Calculated properties

[ωB97X-D3(BJ)] the transition state of the gas-phase ligand exchange InH2Cl + SiH4 → InH3 + SiH3Cl, singlet path: modulus of the imaginary frequency ω‡ = 342 cm⁻¹, bond length d_In–Si of the additional bond between the two reacting species = 3.13 Å, Mayer bond order (MBO) of the additional In–Si bond linking the reactants = 0.17, q_Hirshfeld (first reactant fragment) = 0.07 e
[ωB97X-D3(BJ)] the transition state of the gas-phase protolysis TaCl5 + PH3 → Ta(PH2)Cl4 + HCl, singlet path: modulus of the imaginary frequency ω‡ = 564 cm⁻¹, q_Hirshfeld (first reactant fragment) = -0.05 e
[ωB97X-D3(BJ)] activated complex in the gas-phase protolytic reaction between SiH2IOH and H2O that yields SiH2(OH)2 and HI, reaction path with 2S+1 = 1: modulus of the imaginary frequency ω‡ = 87 cm⁻¹, q_Hirshfeld (first reactant fragment) = -0.27 e
[ωB97X-V] activated complex in the gas-phase protolytic reaction between WH2(O)Cl2 and H2 that yields WH3(O)Cl and HCl, reaction path with 2S+1 = 1: modulus of the imaginary frequency ω‡ = 602 cm⁻¹, bond length d_W–H of the additional bond between the two reacting species = 2.03 Å, Mayer bond order (MBO) of the additional W–H bond linking the reactants = 0.20, q_Hirshfeld (first reactant fragment) = -0.07 e
[ωB97X-D3(BJ)] transition state of the gas-phase reaction Hf(MeCp)2(CH3)2 + HOSiH2OSiH2OH → Hf(OSiH2OSiH2OH)(MeCp)2(CH3) + CH4, singlet path, step 2 of 2; path: direct proton transfer from the second OH; second reactant: a molecular model of a pair of neighbouring silanols; surface modeled: silica: modulus of the imaginary frequency ω‡ = 711 cm⁻¹, bond length d_Hf–O of the additional bond between the two reacting species = 2.28 Å, Mayer bond order (MBO) of the additional Hf–O bond linking the reactants = 0.43, q_Hirshfeld (first reactant fragment) = 0.27 e
[ωB97X-D3(BJ)] transition state of the gas-phase abstraction Mo((CH3)3CN)2(N(CH3)2)2 + H → Mo((CH3)3CN)2(CH3NCH2)(N(CH3)2) + H2, on the doublet potential energy surface: modulus of the imaginary frequency ω‡ = 1093 cm⁻¹, q_Hirshfeld (first reactant fragment) = 0.07 e, net spin population on the first reactant fragment = 0.48
[ωB97X-D3(BJ)] activated complex in the gas-phase protolytic reaction between TaBr2I3 and HI that yields TaBrI4 and HBr, reaction path with 2S+1 = 1: modulus of the imaginary frequency ω‡ = 522 cm⁻¹, q_Hirshfeld (first reactant fragment) = -0.04 e
[ωB97X-D3(BJ)] transition state of the gas-phase abstraction Al(CH3CH(CH3)O)(CH3)2 + CF3 → Al(CH3CH(CH2)O)(CH3)2 + CHF3, on the doublet potential energy surface: modulus of the imaginary frequency ω‡ = 1716 cm⁻¹, q_Hirshfeld (first reactant fragment) = -0.05 e, net spin population on the first reactant fragment = 0.52
[ωB97X-D3(BJ)] activated complex in the gas-phase protolytic reaction between SiH3N(CH3)2 and CH3CH(CH3)OH that yields SiH3OCH(CH3)2 and HN(CH3)2, reaction path with 2S+1 = 1: modulus of the imaginary frequency ω‡ = 1159 cm⁻¹, q_Hirshfeld (first reactant fragment) = 0.07 e
[ωB97X-D3(BJ)] ligand-exchange TS, W(CH3)6 + SiH3N(CH3)2 → W(N(CH3)2)(CH3)5 + SiH3CH3, in the gas phase, reaction path with 2S+1 = 1: modulus of the imaginary frequency ω‡ = 293 cm⁻¹, bond length d_W–Si of the additional bond between the two reacting species = 3.01 Å, Mayer bond order (MBO) of the additional W–Si bond linking the reactants = 0.18, bond length d_W–H of the additional bond between the two reacting species = 2.98 Å, Mayer bond order (MBO) of the additional W–H bond linking the reactants = 0.14, q_Hirshfeld (first reactant fragment) = 0.00 e
[ωB97X-D3(BJ)] the transition state of the gas-phase protolysis WBr3Cl2 + HCl → WBr2Cl3 + HBr, doublet path: modulus of the imaginary frequency ω‡ = 552 cm⁻¹, q_Hirshfeld (first reactant fragment) = 0.02 e, net spin population on the first reactant fragment = 0.97
[ωB97X-D3(BJ)] activated complex in the gas-phase protolytic reaction between TaCl5 and CH3CH2OH that yields Ta(CH3CH2O)Cl4 and HCl, reaction path with 2S+1 = 1: modulus of the imaginary frequency ω‡ = 687 cm⁻¹, q_Hirshfeld (first reactant fragment) = -0.06 e
[ωB97X-D3(BJ)] activated complex through which SiHCl3 and BBr3 exchange ligands in the gas phase to form SiBrCl3 and BHBr2, reaction path with 2S+1 = 1: modulus of the imaginary frequency ω‡ = 84 cm⁻¹, bond length d_Si–B of the additional bond between the two reacting species = 2.48 Å, Mayer bond order (MBO) of the additional Si–B bond linking the reactants = 0.17, q_Hirshfeld (first reactant fragment) = 0.09 e
[ωB97X-D3(BJ)] the transition state of the gas-phase protolysis TaCp(CO)4 + HI → TaI(CO)4 + CpH, singlet path: modulus of the imaginary frequency ω‡ = 40 cm⁻¹, bond length d_Ta–H of the additional bond between the two reacting species = 2.17 Å, Mayer bond order (MBO) of the additional Ta–H bond linking the reactants = 0.17, q_Hirshfeld (first reactant fragment) = 0.52 e
[ωB97X-D3(BJ)] saddle point on the gas-phase silylation path Hf(N(CH3)2)4 + Si2H6 → Hf(N(CH3)2)3(SiH3) + SiH3N(CH3)2, reaction path with 2S+1 = 1: modulus of the imaginary frequency ω‡ = 212 cm⁻¹, bond length d_Hf–Si of the additional bond between the two reacting species = 2.85 Å, Mayer bond order (MBO) of the additional Hf–Si bond linking the reactants = 0.28, bond length d_Hf–H of the additional bond between the two reacting species = 2.42 Å, Mayer bond order (MBO) of the additional Hf–H bond linking the reactants = 0.16, q_Hirshfeld (first reactant fragment) = 0.14 e
[ωB97X-D3(BJ)] transition state of the gas-phase abstraction Ti(CH3CH(CH3)O)4 + H → Ti(CH3CH(CH2)O)(CH3CH(CH3)O)3 + H2, on the doublet potential energy surface: modulus of the imaginary frequency ω‡ = 1304 cm⁻¹, q_Hirshfeld (first reactant fragment) = 0.01 e, net spin population on the first reactant fragment = 0.65